{"compound": "Cd2Zn3S2Se3", "space_group": "R3m, #160", "method": "PET-OMAD-S (machine-learned potential)", "elastic stiffness constant C44 [GPa]": 20.29, "isotropic Poisson ratio (VRH)": 0.331, "longitudinal wave velocity of the polycrystalline aggregate [km/s]": 4.219, "aggregate shear-wave velocity VS [km/s]": 2.122, "Debye characteristic temperature from elastic data [K]": 248.2}
{"compound": "Mg2FeCo3", "space_group": "R-3m, #166", "method": "r²SCAN", "a-axis lattice constant [Å]": 4.863, "lattice constant c [Å]": 11.92}
{"compound": "SrRh6SbAs3", "space_group": "P-6m2, #187", "system": "neutral As-on-Rh antisite defect (As_Rh) (4-fold site), 33-atom cell, from the pure elements", "method": "r²SCAN", "formation energy [eV]": 2.58}
{"compound": "Ge5Si2C", "space_group": "Cm, #8", "system": "neutral Ge monovacancy (V_Ge) (site 2 of 5), 32-atom cell", "method": "HSEsol", "mean density of states in a window of roughly ±0.4 eV centred on EF [states/eV per atom]": 0.128}
{"compound": "(001)-oriented iron monoboride surface", "space_group": "Pnma, #62", "system": "7.9 Å film", "method": "r²SCAN", "remark": "doubtful: it includes the strain energy of another functional's geometry", "γ_surf [J m⁻²]": 2.40}
{"compound": "YCuZn", "space_group": "P-62m", "system": "(10-10) surface, 18.3 Å film", "method": "r2SCAN+SOC", "computed Eg [eV]": 0.00}
{"compound": "(001)-oriented Rb2MoO2S2 surface", "space_group": "C2/c, #15", "system": "12.7 Å film", "method": "HSE06", "ionization potential (IP) [eV]": 6.30}
{"compound": "(100)-oriented zircon-type EuCrO4 surface", "system": "7.3 Å film", "method": "SOGGA", "magnetic moment per atom [μ_B/atom]": 1.17}
{"compound": "Cu2In3Ga3P4S4", "space_group": "I222, #23", "method": "r²SCAN", "mass per unit volume [g/cm^3]": 4.541, "mean NN distance [Å]": 2.370, "a-axis lattice constant [Å]": 5.575, "unit-cell edge length b [Å]": 5.603, "lattice constant c [Å]": 21.84, "mean nearest-neighbour (NN) distance of indium for a coordination number of 4 [Å]": 2.520}
{"compound": "tantalum triselenide", "space_group": "P2_1/m, #11", "system": "Mg substituting for Ta (Mg_Ta) (site 2 of 2), 1 in 8", "method": "r²SCAN", "remark": "doubtful: it includes the strain energy of another functional's geometry", "substitution energy [eV]": 1.72}
{"compound": "Sr2Ir2Si5Ge", "space_group": "Amm2, #38", "method": "PBEsol", "formation enthalpy [eV per atom]": -0.65}
{"compound": "Sr2Mg2AgAu3Zn2", "space_group": "C2, #5", "method": "PBEsol", "mean nearest-neighbour (NN) distance of silver for a coordination number of 5 [Å]": 2.808, "mean nearest-neighbour (NN) distance of gold for a coordination number of 5 [Å]": 2.780}
{"compound": "Sr2TiRuO6", "space_group": "Fm-3m", "system": "Ba substituting for Sr, 1 in 8", "method": "HISS", "remark": "doubtful", "mean density of states in a window of roughly ±0.4 eV centred on EF [states/eV per atom]": 0.001}
{"compound": "CdIn2SiAs4", "space_group": "I-42m, #121", "system": "neutral In-on-Si antisite defect (In_Si), 32-atom cell, from the pure elements", "method": "r2SCAN+SOC", "remark": "doubtful: it includes the strain energy of another functional's geometry", "formation energy [eV]": 0.45}
{"compound": "Cs2U2O7", "space_group": "C2/m", "system": "Ba substituting for Cs, 16.7% Ba", "method": "r2SCANh", "remark": "doubtful: the run may have ended in a false, metastable or unconverged electronic or spin state", "computed max. energy gap near EF [eV]": 2.446, "computed energy gap between occupied and unoccupied states [eV]": 0.000, "net spin magnetic moment per cell [Bohr magnetons]": 0.000, "highest spin magnetic moment among all atomic sites [Bohr magnetons]": 0.478}
{"compound": "(101)-oriented Ti5Ru4Zn surface", "space_group": "P4/mmm, #123", "system": "9.0 Å film", "method": "HISS", "computed Eg [eV]": 0.00}
{"compound": "ZrNb2WN4", "space_group": "P3m1, #156", "system": "Ta substituting for Nb (Ta_Nb) (site 1 of 2), 1 in 8", "method": "vdW-DF3-opt1", "mean density of states in a window of roughly ±0.4 eV centred on EF [states/eV per atom]": 0.317}
{"compound": "HfRhGe", "space_group": "P31m", "system": "Ga substituting for Ge (next to 3 Hf and 6 Rh), 1 in 9", "method": "OFR2", "mean density of states in a window of roughly ±0.4 eV centred on EF [states/eV per atom]": 0.571}
{"compound": "1T-tin diselenide", "space_group": "P-3m1, #164", "system": "Te substituting for Se (Te_Se), 1 in 18", "method": "r²SCAN", "remark": "doubtful: it includes the strain energy of another functional's geometry", "substitution energy [eV]": 0.55}
{"compound": "Pd6Ag2B", "space_group": "Fm-3m", "system": "(111) surface, 13.9 Å film", "method": "r²SCAN", "mean density of states in a window of roughly ±0.2 eV centred on EF [states/eV per atom]": 0.386}
{"compound": "KLiNb2O6", "space_group": "R3", "method": "SevenNet-0 (machine-learned potential)", "formation enthalpy [eV per atom]": -2.46}
{"compound": "CaLaPt4In2", "space_group": "P-6m2, #187", "system": "Fe substituting for Pt (Fe_Pt) (next to 3 Ca, 3 In, 1 La and 4 Pt), 1 in 16", "method": "r²SCAN", "remark": "doubtful", "substitution energy [eV]": 2.11}
{"compound": "Zr2MnRh", "space_group": "P4/mmm, #123", "method": "MACE-MPA-0 (machine-learned potential)", "remark": "without LO-TO splitting", "highest optical phonon frequency at Γ [cm^-1]": 211}
{"compound": "thallium tin trichloride", "space_group": "P-1, #2", "system": "In substituting for Sn (In_Sn), 1 in 6", "method": "TM", "net spin magnetic moment per cell [Bohr magnetons]": 1, "highest spin magnetic moment among all atomic sites [Bohr magnetons]": 0.369}
{"compound": "(001)-oriented AgAl surface", "space_group": "Fd-3m, #227", "system": "4.0 Å film", "method": "r²SCAN", "mean NN distance [Å]": 2.781, "extent of the slab's atomic coordinates along the surface normal [Å]": 1.990, "shortest interatomic distance [Å]": 2.781}
{"compound": "karrooite (MgTi2O5)", "space_group": "Cmcm", "system": "Cu substituting for Mg, 1 in 6", "method": "RS-DDH", "computed max. energy gap near EF [eV]": 4.110, "computed energy gap between occupied and unoccupied states [eV]": 4.110, "net spin magnetic moment per cell [Bohr magnetons]": 1, "highest spin magnetic moment among all atomic sites [Bohr magnetons]": 0.771, "expt.": "undoped MgTi2O5 (Cmcm): band gap 3.6 eV (298 K)"}
{"compound": "Heusler HfNi2Al", "space_group": "Fm-3m", "method": "PBEsol", "mean density of states in a window of roughly ±0.2 eV centred on EF [states/eV per atom]": 0.709, "average Fermi velocity [10⁵ m/s]": 3.821}
{"compound": "(10-10)-oriented MgLaZn surface", "space_group": "P-62m, #189", "system": "19.1 Å film", "method": "r²SCAN", "γ_surf [J m⁻²]": 1.05}
{"compound": "MgTi2O4", "space_group": "R3m, #160", "system": "S substituting for O (S_O) (site 4 of 4), 1 in 16", "method": "r²SCAN", "a-axis lattice constant [Å]": 5.979, "lattice constant c [Å]": 15.18, "average distance from the dopant site to its 4 nearest neighbors [Å]": 2.320, "volumetric strain based on volume per atom [%]": 3.465}
{"compound": "Pt2Pd3Zn2", "space_group": "C2/m", "system": "(100) surface, 8.7 Å film", "method": "PBEsol", "workfunction [eV]": 4.85}
{"compound": "(010)-oriented Sr2ScBiO6 surface", "space_group": "P2_1/c, #14", "system": "5.8 Å film", "method": "HSE06", "ionization potential (IP) [eV]": 5.94}
{"compound": "(010)-oriented SrRhBi surface", "space_group": "P2_1/m, #11", "system": "9.0 Å film", "method": "WC", "mean density of states in a window of roughly ±0.2 eV centred on EF [states/eV per atom]": 0.741}